DFT results

HSE06 on r2SCAN geometries run on amorphous indium gallium oxide with an atomic In:Ga ratio of 1:5, Ga atom (bonded to 4 O at 1.79 to 1.93 Å), quenched sample no. 4, free of defects (remark: such values missed their lab check; a learned potential made the glass; the sign means little, as η is near 1) finished: C_Q (e²qQ/h) of ⁷¹Ga = 20.6 MHz
r2SCAN run on amorphous gallium zinc oxide with an atomic Ga:Zn ratio of 5:1, Ga atom (bonded to 4 O at 1.82 to 1.86 Å), quenched sample no. 7, free of defects (remark: such values missed their lab check; a learned potential made the glass) finished: C_Q (e²qQ/h) of ⁷¹Ga = -9.5 MHz, electric-field-gradient (EFG) asymmetry η = 0.29